Within r2SCAN+rVV10, In(101) [I4/mmm] on a K₂Te(110) [Fm-3m] substrate, fit 2 (remark: this method failed a lab check: work of separation) is found to have a work of separation of 0.460 J/m².
Within r2SCAN+rVV10, Y₂C(10-14) [R-3m] on a CoSi₂(110) [Fm-3m] substrate, fit 3 is found to have a work of separation of 2.61 J/m², a shortest distance across of 1.91 Å and a contact potential of -2.20 eV.
P42/mnm MgF2(110) on Fm-3m HgF2(111) was studied in r2SCAN+rVV10, where its work of separation equals 0.974 J/m², its shortest distance across equals 1.90 Å and its interface dipole equals 0.598 eV.
Within r2SCAN+rVV10, PbF₂(110) [Fm-3m] on a LiRhO₂(10-14) [R-3m] substrate is found to have a work of separation of 0.885 J/m², a shortest distance across of 2.05 Å and an interface dipole of -0.504 eV.
Y₃TaO₇(010) [C222₁] on a BiGaO₃(001) [Pcca] substrate was studied in r2SCAN+rVV10, where its work of separation equals 1.20 J/m², its shortest distance across equals 1.85 Å and its interface dipole equals -0.642 eV.
HfO₂(111) [Fm-3m] on a 4H SiC(0001)A substrate was studied in r2SCAN+rVV10, where its work of separation equals 1.99 J/m² and its shortest distance across equals 1.76 Å.
Ti(0001) [P6₃/mmc] on a ZnS(111)B [F-43m] substrate, fit 3 was studied in r2SCAN+rVV10 (remark: this method failed a lab check: work of separation), where its work of separation equals 3.24 J/m².
Within r2SCAN+rVV10, ScAl₃(100) [Pm-3m] on a SnF₄(001) [I4/mmm] substrate (remark: this method failed a lab check: work of separation) is found to have a work of separation of 1.48 J/m².
Within r2SCAN+rVV10, KDyS₂(0001) [R-3m] on an Al₂O₃(0001) [R-3c] substrate is found to have a work of separation of 0.716 J/m², a shortest distance across of 2.49 Å and an interface dipole of -2.36 eV.
Within r2SCAN+rVV10, P4/nmm BiOI(001) on P4/nmm ThOS(001) is found to have a work of separation of 0.451 J/m², a shortest distance across of 3.68 Å and an interface dipole of -0.746 eV.
Within r2SCAN+rVV10, PdCoO₂(01-15) [R-3m] on a MoN(10-11) [P6₃mc] substrate, fit 3 is found to have a work of separation of 3.64 J/m², a shortest distance across of 1.98 Å and a contact potential of 1.95 eV.
KTaO₃(110) [Pm-3m] on a RbTmO₂(10-11) [R-3m] substrate was studied in r2SCAN+rVV10, where its work of separation equals 1.10 J/m², its shortest distance across equals 1.86 Å and its interface dipole equals 2.55 eV.
Ti₃Al(0001) [P6₃/mmc] on a NaCl(110) [Fm-3m] substrate was studied in r2SCAN+rVV10 (remark: this method failed a lab check: work of separation), where its work of separation equals 0.814 J/m².
Within r2SCAN+rVV10, P-3m1 SnS2(0001) on P21 Te2O5(10-1) is found to have a work of separation of 0.337 J/m², a shortest distance across of 1.52 Å and an interface dipole of -1.51 eV.
Within r2SCAN+rVV10, Fm-3m SrS(100) on I-42d CuInSe2(110) is found to have a work of separation of 0.392 J/m², a shortest distance across of 2.61 Å and an interface dipole of -1.13 eV.
Within r2SCAN+rVV10, a film of Cr(110) on ZrO₂(001) (tetragonal zirconia structure) (remark: this method failed a lab check: a work of adhesion's change between two substrates) is found to have a work of separation of 2.18 J/m², a work of adhesion (at most twice the metal's surface energy) of 2.18 J/m² and a contact angle of 108 degrees.
Within r2SCAN+rVV10, R-3m Sb(0001) on F-43m ZnS(111)A, fit 2 (remark: this method failed a lab check: work of separation) is found to have a work of separation of 0.332 J/m².
Within r2SCAN+rVV10, NaBr(110) [Fm-3m] on a CuGaS₂(110) [I-42d] substrate is found to have a work of separation of 0.390 J/m², a shortest distance across of 2.51 Å and an interface dipole of -1.51 eV.
Within r2SCAN+rVV10, CdTe(110) [F-43m] on a Mg₂Sn(110) [Fm-3m] substrate is found to have a work of separation of 1.06 J/m², a shortest distance across of 2.80 Å and an interface dipole of 0.160 eV.
Within r2SCAN+rVV10, Co₂FeSi(100) [Fm-3m] on an Al₂O₃(100) [C2/m] substrate (remark: this method failed a lab check: work of separation) is found to have a work of separation of 1.72 J/m².
Within r2SCAN+rVV10, CrO₂(100) [P4₂/mnm] on a NbRu(101) [P4/mmm] substrate is found to have a work of separation of 4.76 J/m², a shortest distance across of 2.09 Å and a contact potential of 1.94 eV.
Fm-3m Au(100) on R-3m CuAlO2(01-12) was studied in r2SCAN+rVV10 (remark: this method failed a lab check: work of separation), where its work of separation equals 1.06 J/m².
Within r2SCAN+rVV10, CaF₂(110) [Fm-3m] on a HfSe₃(001) [P2₁/m] substrate is found to have a work of separation of 0.330 J/m², a shortest distance across of 3.16 Å and an interface dipole of 0.0555 eV.
Within r2SCAN+rVV10, P-3m1 MgO2H2(0001) on F-43m SiC(111)B is found to have a work of separation of 1.17 J/m², a shortest distance across of 1.77 Å and an interface dipole of -4.50 eV.
Fm-3m Ir(111) on Pnma NiGe(011), fit 3 was studied in r2SCAN+rVV10, where its work of separation equals 3.03 J/m², its shortest distance across equals 2.36 Å and its contact potential equals 0.837 eV.
PtCoO₂(01-12) [R-3m] on an InSb(110) [F-43m] substrate was studied in r2SCAN+rVV10 (remark: this method failed a lab check: work of separation), where its work of separation equals 1.00 J/m².
Within r2SCAN+rVV10, P-3m1 TiTe2(0001) on Pm-3m MgAu(100), fit 4 is found to have a work of separation of 1.09 J/m², a shortest distance across of 2.85 Å and a contact potential of 1.62 eV.
CaCrO₄(100) [I4₁/amd] on a Pd₃P₂S₈(0001) [P-3m1] substrate was studied in r2SCAN+rVV10, where its work of separation equals 0.141 J/m², its shortest distance across equals 2.94 Å and its interface dipole equals 0.573 eV.
Within r2SCAN+rVV10, Co(100) [Fm-3m] on a BaTe(100) [Fm-3m] substrate (remark: this method failed a lab check: work of separation) is found to have a work of separation of 1.15 J/m².
ScAlO₃(110) [Pnma] on a Th₃N₄(0001) [R-3m] substrate was studied in r2SCAN+rVV10, where its work of separation equals 1.54 J/m², its shortest distance across equals 1.89 Å and its interface dipole equals 0.0307 eV.
P6/mmm ZrB2(10-11) on P21/c HfO2(11-1) was studied in r2SCAN+rVV10 (remark: this method failed a lab check: work of separation), where its work of separation equals 1.64 J/m².
Within r2SCAN+rVV10, AlB₂(10-12) [P6/mmm] on a BaSnO₃(100) [Pm-3m] substrate (remark: this method failed a lab check: work of separation) is found to have a work of separation of 2.19 J/m².